r2SCAN+rVV10 gives Sr₃Al₂O₆ (I4/mmm) (remark: or more) a maximum eigenvalue of the hole effective-mass tensor of 50 m_0.

r2SCAN+rVV10 gives scheelite-type YVO4 (I41/a) a net spin moment of 0.00 μB/atom.

DFT-r2SCAN predicts that Ni₅Si₃ (P6₃/mcm) has a bulk modulus B of 187 GPa.

DFT-r2SCAN gives the (001) surface of stannite Cu2HgGeS4 (I-42m) (remark: on (001), O next to Cu, H to S) a r²SCAN barrier height ΔE‡ for dissociating adsorbed H₂O of 1.71 eV, a H₂O dissociation barrier starting from the gas-phase molecule at the r2SCAN level of 1.29 eV, an EFS(H₂O dissociation, adjacent fragments, r²SCAN) of 1.24 eV and an energy of the H₂O dissociation transition state with the r2SCAN functional of 1.295 eV.

DFT (LDA) gives a Ti₆Ge₅(011) slab (Ibam) a surface energy per unit area of 1.99 J/m².

r2SCAN+rVV10 predicts that Ta₆Mo (C2/m) has a net spin moment of 0.00 μB/atom.

DFT-r2SCAN predicts that Mg₃Rh₃Ga (I4mm) has a net spin moment of 0.00 μB/atom.

derived from HSE06, and from the study of doping limits (r2SCAN+rVV10, against HSE06's band edges) gives Rb₂SnAs₂ (Ibam) an energy span from the hole-doping limit to the electron-doping limit of 2.12 eV.

DFT-r2SCAN predicts that Ca₇CdZr₁₂O₃₂ (Cm) has a G of 48 GPa and a Young's modulus of 128 GPa.

DFT-r2SCAN gives a BaPt₅(112̄0) slab (P6/mmm) an E_vac − EF of 4.23 eV.

r2SCAN+U gives Cr₈O₂₁ (P1̄) a G of 17 GPa and a Young's modulus of 43 GPa.

r2SCAN+rVV10 predicts that Sc₃SbO (Pm3̄m) has a calculated density of 5.27 g cm⁻³, a decomposition energy ΔEd (compound minus competing phases) of 215 meV atom⁻¹, a cohesion energy of 5.28 eV per atom and a density of states at the Fermi level of 1.04 per eV per atom.

r2SCAN+rVV10 predicts that a Hg₈Cd₃MoTe₁₂(100) slab (P1) has a surface energy per unit area of 0.28 J/m².

r2SCAN+rVV10 predicts that a ScInSe₃(101̄7) slab (R3m) has a surface energy per unit area of 0.59 J/m².

DFT-r2SCAN predicts that FeGa₈(BF₃)(BF₄)₇ (P1) (remark: the magnetic order is undecided) has a site magnetic moment (max.) of 2.86 Bohr magnetons, a saturation magnetic polarisation Js of 0.05 T and an energy gain of the FM state over the most stable alternative spin configuration of 0.0 meV per magnetic atom.

DFT-r2SCAN predicts that the (101) surface of alpha-AgSbS2 (C2/c) has a surface energy per unit area of 0.24 J/m².